DFT results

At the HISS level, Be2SSe [I-42d] (at 8 GPa) shows a calculated VBM–CBM gap of 3.96 eV.